Calculated properties

LAK on r2SCAN geometries predicts that a Zn atom (bonded to 4 O at 1.91 to 2.10 Å) in a-InGaZnO₄ model prepared by cooling at 3 K/ps (quenched sample no. 5, free of defects) (remark: such values missed their lab check; a learned potential made the glass) has a ⁶⁷Zn quadrupolar coupling constant C_Q of -24.8 MHz.